{"compound": "freestanding (110)-oriented tetragonal ZrO2 (P42/nmc) thin film with a thickness of 6 cation layers", "system": "top and bottom surfaces each with 1 HCl added per 26 Å², Miller indices of the 3.6 × 3.6 × 5.2 Å cell", "method": "r2SCAN+rVV10", "remark": "not checked against measurements; the film left that phase as it relaxed, and what it became depends on the search", "excess stress per surface in the direction of the 5.08 Å cell edge (positive values tensile) [N/m]": -5.12, "half the slab's total excess 2D stress perpendicular to the 5.08 Å lattice vector (tensile positive) [N/m]": -0.16, "magnitude of the excess shear force per unit length per face along the 5.08 Å cell edge [N/m]": 1.48}